Simulation summary

orthorhombic Al<sub>2</sub>SiSeS<sub>4</sub> (Imm2); time-dependent r2SCAN; energy loss at the strongest EEL peak by time-dependent density functional theory: 18.8 eV
LiSiBS4 (I-4); time-dependent r2SCAN; energy loss at the strongest EEL peak by time-dependent density functional theory: 20.4 eV
monoclinic Re-Ru-Os compound Re<sub>8</sub>RuOs (C2); time-dependent r2SCAN; energy loss at the strongest EEL peak by time-dependent density functional theory: 29.0 eV
Tc2Os3C (P-6m2); time-dependent r2SCAN; energy loss at the strongest EEL peak by time-dependent density functional theory: 30.5 eV
LiRu7N (Cmc21); time-dependent r2SCAN; energy loss at the strongest EEL peak by time-dependent density functional theory: 30.3 eV
orthorhombic niobium ruthenium boride NbRuB (Pmma); time-dependent r2SCAN; energy loss at the strongest EEL peak by time-dependent density functional theory: 25.1 eV
rhombohedral AlSi<sub>2</sub>As (R3m); time-dependent r2SCAN; energy loss at the strongest EEL peak by time-dependent density functional theory: 16.4 eV
hexagonal Tc-Ru-Pt compound Tc<sub>6</sub>RuPt (P-6m2); time-dependent r2SCAN; energy loss at the strongest EEL peak by time-dependent density functional theory: 29.1 eV
Re6OsIr (Pmm2); time-dependent r2SCAN; energy loss at the strongest EEL peak by time-dependent density functional theory: 29.4 eV
orthorhombic tungsten iridium boride W<sub>5</sub>Ir<sub>2</sub>B<sub>14</sub> (Cmcm); time-dependent LDA; energy loss at the strongest EEL peak by time-dependent density functional theory: 26.3 eV
tetragonal MgBeSiS<sub>4</sub> (I-4); time-dependent r2SCAN; energy loss at the strongest EEL peak by time-dependent density functional theory: 19.5 eV
orthorhombic chromium ruthenium boride CrRuB<sub>8</sub> (Fdd2); time-dependent r2SCAN; energy loss at the strongest EEL peak by time-dependent density functional theory: 26.4 eV
orthorhombic thorium sulfide Th<sub>2</sub>S<sub>3</sub> (Pnma); time-dependent LDA; energy loss at the strongest EEL peak by time-dependent density functional theory: 26.8 eV
orthorhombic tungsten iridium boride WIr<sub>2</sub>B<sub>6</sub> (Cmcm); time-dependent r2SCAN; energy loss at the strongest EEL peak by time-dependent density functional theory: 26.8 eV
orthorhombic tungsten iridium boride W<sub>3</sub>IrB<sub>3</sub> (Cmcm); time-dependent r2SCAN; energy loss at the strongest EEL peak by time-dependent density functional theory: 27.6 eV
tetragonal Be<sub>2</sub>Si<sub>3</sub>C<sub>4</sub> (P-4m2); time-dependent r2SCAN; energy loss at the strongest EEL peak by time-dependent density functional theory: 22.8 eV
OsO2 (P42/mnm); time-dependent r2SCAN; energy loss at the strongest EEL peak by time-dependent density functional theory: 31.2 eV
monoclinic barium iridium oxide Ba<sub>7</sub>Ir<sub>6</sub>O<sub>19</sub> (C2/m); time-dependent r2SCAN; energy loss at the strongest EEL peak by time-dependent density functional theory: 28.5 eV
orthorhombic magnesium aluminum sulfide MgAl<sub>2</sub>S<sub>4</sub> (Imma); time-dependent r2SCAN; energy loss at the strongest EEL peak by time-dependent density functional theory: 19.4 eV
AlBS3 (Cc); time-dependent r2SCAN; energy loss at the strongest EEL peak by time-dependent density functional theory: 20.1 eV
hexagonal Mo-Re-Os compound MoReOs<sub>6</sub> (P-6m2); time-dependent r2SCAN; energy loss at the strongest EEL peak by time-dependent density functional theory: 30.0 eV
beta-MnS (F-43m); time-dependent r2SCAN; energy loss at the strongest EEL peak by time-dependent density functional theory: 18.7 eV
W6RuPt (Pm-3); time-dependent r2SCAN; energy loss at the strongest EEL peak by time-dependent density functional theory: 26.5 eV
monoclinic Re-Ru-Os compound ReRuOs (P2<sub>1</sub>/m); time-dependent r2SCAN; energy loss at the strongest EEL peak by time-dependent density functional theory: 30.3 eV
hexagonal tungsten rhenium carbide WRe<sub>8</sub>C (P-6m2); time-dependent r2SCAN; energy loss at the strongest EEL peak by time-dependent density functional theory: 28.3 eV
monoclinic Re-Os-Pt compound Re<sub>8</sub>OsPt (Pm); time-dependent LDA; energy loss at the strongest EEL peak by time-dependent density functional theory: 29.2 eV
PdPtF6 (R-3); time-dependent r2SCAN; energy loss at the strongest EEL peak by time-dependent density functional theory: 33.1 eV
hexagonal molybdenum osmium boride MoOsB<sub>4</sub> (P-6m2); time-dependent r2SCAN; energy loss at the strongest EEL peak by time-dependent density functional theory: 26.4 eV
Al3AsS6 (P63); time-dependent LDA; energy loss at the strongest EEL peak by time-dependent density functional theory: 18.0 eV
tetragonal lithium lanthanum aluminum sulfide Li<sub>2</sub>LaAlS<sub>4</sub> (I-42m); time-dependent r2SCAN; energy loss at the strongest EEL peak by time-dependent density functional theory: 18.6 eV
RuIr2 (Pnma); time-dependent r2SCAN; energy loss at the strongest EEL peak by time-dependent density functional theory: 33.5 eV
zinc-blende BeS (F-43m); time-dependent r2SCAN; energy loss at the strongest EEL peak by time-dependent density functional theory: 21.5 eV